r2SCAN+rVV10 gives a (021)-oriented LaI2Cl surface (Cmcm) a surface energy of 0.19 J/m².

r²SCAN gives a (11-1)-oriented InAl2Cl7 surface (C2) a surface energy of 0.04 J/m².

r2SCAN+rVV10 predicts that a (11-1)-oriented K2PbSnCl6 surface (P21/c) (remark: perhaps lowered by a distortion) has a surface energy of 0.25 J/m².

r²SCAN predicts that a (221)-oriented ordered RhIn0.5Ga0.5 surface (Fm-3m) has a surface energy of 1.40 J/m².

r²SCAN predicts that the (110) surface of Al2Se3 (Cc) (remark: may be polar) has a surface energy of 0.52 J/m².

r²SCAN predicts that a (021)-oriented Sm4RhSn4 surface (Pnma) (remark: perhaps lowered by a distortion) has a surface energy of 0.92 J/m².

r²SCAN gives a (110)-oriented CoIrB4 surface (Pmm2) a surface energy of 1.24 J/m².

r²SCAN gives a (110)-oriented CsBaLa32As30 surface (P422) (remark: perhaps lowered by a distortion) a surface energy of 0.73 J/m².

r2SCAN+rVV10 gives the (111) surface of irarsite (IrAsS) (P213) (remark: may be polar) a surface energy of 2.26 J/m².

r2SCAN+rVV10 predicts that a (10-1)-oriented Ba11Ca7B12N24 surface (C2/m) (remark: may be polar) has a surface energy of 1.19 J/m².

r²SCAN predicts that a (010)-oriented YGaSn2 surface (Cmcm) has a surface energy of 0.83 J/m².

r²SCAN predicts that the (01-2) surface of LiSi6N4 (P1) (remark: may be polar) has a surface energy of 1.76 J/m².

r²SCAN gives a (101)-oriented Pd6SiAs surface (Pmc21) a surface energy of 1.32 J/m².

r²SCAN gives the (301) surface of CsNbTeO6 (Imma) (remark: may be polar) a surface energy of 1.16 J/m².

r²SCAN gives the (02-21) surface of Sc4Hf3ZrFe16 (R3m) a surface energy of 2.33 J/m².

r²SCAN gives a (101)-oriented WCoB surface (Pnma) (spin-restricted) a surface energy of 3.98 J/m².

r²SCAN predicts that a (1-10)-oriented Sr16PbBi7PtSc7O48 surface (P-1) has a surface energy of 1.17 J/m².

r²SCAN predicts that a (001)-oriented Sc5Ta2N8 surface (Cmcm) has a surface energy of 1.33 J/m².

r²SCAN gives a (11-1)-oriented lead pyrotantalate surface (P2/c) a surface energy of 0.68 J/m².

r2SCAN+rVV10 gives the (22-3) surface of Ti5Ru10Sn2Si3 (C2/m) a surface energy of 2.75 J/m².

r²SCAN gives a (102)-oriented Ag7InP8N16 surface (P-4) (remark: may be polar) a surface energy of 1.13 J/m².

r²SCAN predicts that the (11-23) surface of Mg2Ni3Pt (R-3m) has a surface energy of 1.73 J/m².

r²SCAN gives the (0001) surface of BaPtAl (P-6m2) a surface energy of 0.70 J/m².

r²SCAN gives the (001) surface of CsPd2Si2 (I4/mmm) a surface energy of 0.31 J/m².

r²SCAN gives the (100) surface of ScZr3N3 (Pm-3m) a surface energy of 1.49 J/m².

r2SCAN+rVV10 gives the (111) surface of CaMgSnS4 (P2/m) a surface energy of 0.50 J/m².

r²SCAN predicts that a (113)-oriented Mo9Zn7Al20 surface (Fmmm) has a surface energy of 1.97 J/m².

r²SCAN predicts that a (101)-oriented AgSn2Te3 surface (P4/mmm) (remark: perhaps lowered by a distortion) has a surface energy of 0.24 J/m².

r²SCAN gives the (0001) surface of LaScHf2N4 (R-3m) a surface energy of 1.64 J/m².

r²SCAN predicts that a (331)-oriented Cu2NiAl surface (F-43m) (spin-restricted) has a surface energy of 1.92 J/m².

r²SCAN gives a (010)-oriented Sr2Pt8As surface (Amm2) (alternative termination) a surface energy of 1.37 J/m².

r2SCAN+rVV10 gives the (11-3) surface of Pb2Te3 (C2/c) a surface energy of 0.40 J/m².